Calculated properties

When UBa2Li2S5 [C2/m, #12] (for T = 600 K) is calculated with r2SCAN, the cubic-to-harmonic force ratio in percent at classical thermal displacements is 28, the Γ_4ph as a percentage of Γ_total for heat-carrying phonons is 11 and the coherence contribution to lattice thermal conductivity in percent is 12.
Measurements on SnS2 (P-3m1) find a static permittivity of 17.8 (in the basal plane, infrared reflectivity). We ran r²SCAN and r²SCAN+rVV10 on 2H-SnS2 [P-3m1] and found that its total (electronic + ionic) dielectric constant is 13.1.